First-principles data

In2 Ti1 Zn1 [P4/mmm] by GGA-PBEsol (remark: doubtful: differences from other cells or methods may come from unequal k-meshes, smearings or other settings) => shear modulus (Hill average) 54.96 GPa, Young's modulus (Hill average) 138.5 GPa, elastic constant C11 170.8 GPa, elastic constant C12 58.33 GPa, elastic constant C13 60.35 GPa, elastic constant C33 166.3 GPa
Bi3 In4 S4 Sb1 [P1] by rVV10 => shear modulus (Hill average) 8.73 GPa, Young's modulus (Hill average) 22.67 GPa, highest zone-centre vibration of the computed cell 250.8 cm⁻¹, energy of mixing from InSbS and InBiS in the C2/m structure 0.191 meV/atom, Poisson's ratio (Hill average) 0.298
As2 Ga4 Se1 Sn1 [I-42m] by SevenNet-l3i5+D3(BJ) (machine-learned potential) => shear modulus (Hill average) 15.71 GPa, Young's modulus (Hill average) 43.40 GPa, elastic constant C11 79.97 GPa, elastic constant C12 54.80 GPa, elastic constant C13 51.32 GPa, elastic constant C33 72.99 GPa
O4 Ra3 Sr3 Te2 [P-1] by PET-MAD-S 1.6 (machine-learned potential) => shear modulus (Hill average) 11.97 GPa, Young's modulus (Hill average) 31.59 GPa, Poisson's ratio (Hill average) 0.319, longitudinal speed of sound in a polycrystal 2.833 km/s, transverse speed of sound in a polycrystal 1.460 km/s, elastic Debye temperature 154.9 K
In4 N1 P1 Sb2 [Amm2] by PET-MAD-S 1.6 (machine-learned potential) => shear modulus (Hill average) 22.69 GPa, Young's modulus (Hill average) 60.34 GPa, Poisson's ratio (Hill average) 0.329, Vickers hardness (empirical estimate) 3.427 GPa, longitudinal speed of sound in a polycrystal 3.930 km/s, transverse speed of sound in a polycrystal 1.982 km/s
Au1 In8 Ni3 [Pm-3m] by PET-OMAD-S (machine-learned potential) => shear modulus (Hill average) 33.25 GPa, Young's modulus (Hill average) 88.49 GPa, highest zone-centre vibration of the computed cell 194.2 cm⁻¹, energy of mixing from AuIn2 and NiIn2 in the Fm-3m structure 2.969 meV/atom, Poisson's ratio (Hill average) 0.331, longitudinal speed of sound in a polycrystal 3.850 km/s
Nb1 Ta5 Te6 [P-62m] by MACE-MPA-0 (machine-learned potential) (remark: doubtful: it relaxed to a cell whose proportions differ from the given one's by over 8%) => shear modulus (Hill average) 62.53 GPa, Young's modulus (Hill average) 166.6 GPa, highest zone-centre vibration of the computed cell 173.0 cm⁻¹, Poisson's ratio (Hill average) 0.332, longitudinal speed of sound in a polycrystal 4.586 km/s, transverse speed of sound in a polycrystal 2.298 km/s
Cu1 La2 Pd1 [Amm2] by PET-OMAD-S (machine-learned potential) (remark: doubtful: it relaxed to a cell whose proportions differ from the given one's by over 8%) => shear modulus (Hill average) 28.95 GPa, Young's modulus (Hill average) 74.84 GPa, Poisson's ratio (Hill average) 0.292, longitudinal speed of sound in a polycrystal 3.572 km/s, transverse speed of sound in a polycrystal 1.935 km/s, elastic Debye temperature 222.8 K
P1 Se2 Y3 [P-3m1] by PET-OMat-S (machine-learned potential) => shear modulus (Hill average) 40.54 GPa, Young's modulus (Hill average) 103.1 GPa, elastic constant C11 129.3 GPa, elastic constant C12 39.86 GPa, elastic constant C13 58.89 GPa, elastic constant C33 104.6 GPa
B3 Cs1 S5 [P1] by MACE-MPA-0 (machine-learned potential) => shear modulus (Hill average) 11.14 GPa, Young's modulus (Hill average) 28.78 GPa, Poisson's ratio (Hill average) 0.292, longitudinal speed of sound in a polycrystal 3.928 km/s, transverse speed of sound in a polycrystal 2.128 km/s, elastic Debye temperature 243.7 K
Ag2 Be1 Br3 I1 [Cm] by PET-OMAD-S (machine-learned potential) => shear modulus (Hill average) 4.22 GPa, Young's modulus (Hill average) 11.68 GPa, highest zone-centre vibration of the computed cell 482.2 cm⁻¹, energy of mixing from BeAg2I4 and BeAg2Br4 in the I-42m structure -0.592 meV/atom, Poisson's ratio (Hill average) 0.384, longitudinal speed of sound in a polycrystal 2.178 km/s
Cu2HgSiSTe3 [Cm] by PET-OMat-S (machine-learned potential) => shear modulus (Hill average) 22.32 GPa, Young's modulus (Hill average) 58.17 GPa, highest zone-centre vibration of the computed cell 426.9 cm⁻¹, Poisson's ratio (Hill average) 0.303, longitudinal speed of sound in a polycrystal 3.602 km/s, transverse speed of sound in a polycrystal 1.915 km/s